At the HISS level, CoNiPt2 (#2) (remark: doubtful: it includes the strain energy of another functional's geometry) shows a ΔH_mix relative to NiPt (C2/m) and CoPt (C2/m) of -3.773 meV per atom. According to r²SCAN, an Ag-on-Hg substitution (AgHg) in Cu2HgO4 (#88) (1 in 4) has a net μ_spin per cell of 1 μB and a highest spin moment of any atom of 0.346 μB. According to GGA-PBEsol, a Pb-on-Al substitution (PbAl) (12-fold site) in HfFe4Al8 (#139) (1 in 32) has an a of 8.537 angstrom, a unit cell dimension c of 4.942 angstrom, a mean dopant-site bond length (CN = 12) of 2.789 angstrom and a change in cell volume per atom of 1.499 %. According to r²SCAN, the (11-20) facet of YFeGe2 (#166) (8.0 Å film) (remark: not the ground state; doubtful) has a workfunction of 3.86 eV. According to r²SCAN, a Ga-on-Si substitution (GaSi) in NaAlSi (#129) (1 in 8) has a near-Fermi-level density of states (DOS, window half-width ≈ 0.4 eV) of 0.138 states/eV per atom. According to v2-sregTM, Y3Au2Ag (#123) has a near-Fermi-level density of states (DOS, window half-width ≈ 0.4 eV) of 0.751 states/eV per atom. At the r²SCAN level, an Au-on-Sn substitution (AuSn) in NiAs-type SnCu (1 in 16) shows a substitution energy of 0.30 eV. According to r²SCAN, a Ta-on-Au substitution (Ta(Au)) in A15 V3Au (#223) (1 in 8) has a near-Fermi-level density of states (DOS, window half-width ≈ 0.4 eV) of 1.232 states/eV per atom.